According to r2SCAN, Ag1 Br3 Cs1 [I4/mmm] has an average volume per atom of 32.4 Å³/atom. According to the learned potential PET-OMATPES, at its own relaxed structure and not DFT's, Cd2 Co1 Hf5 [I4/mcm] has a MLIP-relaxed volume of 20.17 Å³/atom, a ΔEf (MLIP-only relaxation) of -0.027 eV per atom and an energy above hull (E_hull) from relaxation with only a machine learning interatomic potential of 150 meV atom⁻¹. According to HSE06, CsBiCdTe3 [Cmcm] has a computed Eg^dir of 1.57 eV, a calculated density of 5.89 g/cm³ and a decomposition energy (negative if stable) of -2 meV atom⁻¹. According to r2SCAN+U, O3 Rb2 Ti1 [C2/m] (no spin) has an E_f of -2.55 eV per atom. According to r2SCAN, Au1 Ga1 [Pnma] has a K0 of 100 GPa. At the PBE level, Cu2AlBS4 [I-4] shows an average volume per atom of 16.5 Å³/atom. At the r2SCAN level, Ag1 Al1 Cs2 F6 [P4/mmm] shows a total magnetic moment per atom of 0.00 μ_B/atom. According to r2SCAN+U, ZnFeO2 [P-4m2] has an E_f of -1.53 eV per atom. At the r2SCAN+rVV10 level, La2Os4Be4I [I4/mmm] shows a calculated density of 10.19 g/cm³, an E_coh per atom of 5.78 eV per atom and a DOS at EF of 0.51 per eV per atom. At the r2SCAN+rVV10 level, Hf1 S2 Se4 Zr2 [P3m1] shows an E_f of -1.64 eV per atom. At the r2SCANh level, Hg2 Mo2 O7 [P-1] shows an average volume per atom of 15.1 Å³/atom. According to r2SCAN, Ge2 Li3 Lu3 Sn1 [P-62m] has a total magnetic moment per atom of 0.00 μ_B/atom. According to r2SCAN, Fe1 Na3 O8 V2 [P-3] has a maximum local magnetic moment of 3.92 Bohr magnetons, a magnetization of 0.00 T and an E(lowest non-FM order) − E(FM) of -5 meV per magnetic atom. At the r2SCAN level, Ta7Co6 mu phase shows a calculated density of 14.73 g/cm³, a decomposition energy (negative if stable) of 52 meV atom⁻¹ and an E_coh per atom of 6.61 eV per atom. According to r2SCAN, YCuGe [P-6m2] has an average volume per atom of 19.4 Å³/atom. At the r2SCAN level, La1 Mn1 Ni1 O6 Y1 [P21] (remark: the magnetic order is undecided) shows a total magnetic moment per atom of 0.50 μ_B/atom. According to r2SCAN+D4, (SBr2)(POBr2Cl) [P21/m] has a computed Eg of 1.61 eV. At the r2SCAN+U+rVV10 level, ordered WI1.5Br1.5 [P-62m] shows an average volume per atom of 34.4 Å³/atom. According to r2SCAN+rVV10, Be4 K1 N4 Y1 [P4/nbm] has a K0 of 95 GPa. At the HSE06 level, Cr3 K2 Mo3 Se6 [P-6] shows a computed Eg of 1.03 eV. According to r2SCAN, Al1 Mn1 Si1 [Fdd2] has a computed Eg^dir of 0.96 eV. At the r2SCAN+U level, Ba4 Fe1 O8 Ta1 [Cmmm] shows a calculated density of 6.85 g/cm³ and a decomposition energy (negative if stable) of -37 meV atom⁻¹. According to PBE, H2 Mn1 O4 Si1 [P42cm] has a calculated density of 2.78 g/cm³, a decomposition energy (negative if stable) of 89 meV atom⁻¹ and an E_coh per atom of 4.89 eV per atom. According to PBE, B7 C5 Li6 [P-62m] has a shear modulus of 105 GPa and an E of 251 GPa.